DFT results

According to GGA-PBEsol, α-BeSO4 has a formation energy of -1.93 eV/atom. When BeSO4 (I-4) is measured, the formation enthalpy is -288.05 kcal/mol (α, 298 K).